Simulation summary

| crystal | symmetry | functional | C_abs/V of a small sphere in water (400–700 nm) [μm²/μm³] | C_abs/V of a small sphere in water (700–1350 nm) [μm²/μm³] |
|---|---|---|---|---|
| Hg3PF6 | P-31m | r2SCAN meta-GGA | 83 | 0.63 |
| La3PdPt2Sn3 | P-62m | r2SCAN meta-GGA | 15 | 3.9 |